pristine TiN(100), H2 adsorbed, 1.16 nm² cell, gas at 10 Pa by transition-state theory on r²SCAN+rVV10 (remark: not checked against measurements) → log10(equilibrium coverage) of the molecularly adsorbed species at 250 °C, as a fraction of sites and with reactions neglected -8.1
clean W(110) surface, bis(ethylcyclopentadienyl)ruthenium adsorbed on a full inhibitor layer of acetic acid (bound by AcOH → C2H3O2* + ½ H2; 7.4 per nm²), 1.48 nm² cell, gas at 10 Pa by transition-state theory on rev-vdW-DF2//r²SCAN+rVV10 (remark: not checked against measurements; with estimated vibrations) → log10(equilibrium coverage) of the molecularly adsorbed species at 250 °C, as a fraction of sites and with reactions neglected -10.3
bare Mo(110), MoO2Br2 adsorbed on a full inhibitor layer of (dimethylamino)trimethylsilane (bound by SiMe3(NMe2) → SiC5H14N* + ½ H2; 2.0 per nm²), 1.54 nm² cell, gas at 10 Pa by transition-state theory on rev-vdW-DF2//r²SCAN+rVV10 (remark: not checked against measurements; the inhibitors move aside, over an unknown barrier; with estimated vibrations) → log10(equilibrium coverage) of the molecularly adsorbed species at 400 °C, as a fraction of sites and with reactions neglected 0.0
native oxide of tungsten, modeled as amorphous WO$_{3}$ with 4.1 OH per nm², (ethylcyclopentadienyl)(pyrrolyl)ruthenium adsorbed, 1.46 nm² cell, gas at 10 Pa by transition-state theory on rev-vdW-DF2//r²SCAN+rVV10 (remark: not checked against measurements; one patch of a glass that a learned potential made) → log10(equilibrium coverage) of the molecularly adsorbed species at 250 °C, as a fraction of sites and with reactions neglected -3.1